crystal, case, theory, remark, standard free energy change ΔG° at 25 °C [kJ mol⁻¹]
"aqueous conversion of [Co(C2H3O2)(H2O)5]²⁺ (octahedral, singlet, ligand bound by 1 carboxyl O) to [Co(C2H3O2)(H2O)4]²⁺ (octahedral, singlet, ligand bound by 2 carboxyl O)", "balanced by liquid water; ligand, in any protonation state: acetate", r2SCAN-D4/SMD//B3LYP-D4 with no outer waters, not checked against measurements, 11.7
"aqueous conversion of [Ni(C2O4)(H2O)4] (octahedral, triplet, ligand bound by 2 carboxyl O) to [Ni(C2O4)(H2O)3] (square pyramidal, triplet, ligand bound by 2 carboxyl O)", "balanced by liquid water; ligand, in any protonation state: oxalate", PBE0-D3(BJ)/SMD//B3LYP-D4 with no outer waters, not checked against measurements, 19.7